First-principles data

- V2MoRu(110) slab in Fm-3m, #225, 8.5 Å thick film: PBEsol vacuum work function 4.76 eV
- 1T-titanium diselenide in P-3m1, #164, sheet, layer count 3: PBE+D3(BJ) vacuum work function 5.34 eV